{"compound": "initially bare diamond(100), with symmetric dimers (2×1), after adsorbing 11.9 HF per nm²", "system": "lateral cell area of 1.01 nm²", "method": "r2SCAN+rVV10", "remark": "from a provisional projection; r2SCAN+rVV10's magnetism here may be an artefact", "ICOHP(F-C), mean for added F bonded to 1 C [eV]": -11.69, "mean ICOBI per F–C bond, added F with 1 C neighbours": 0.86}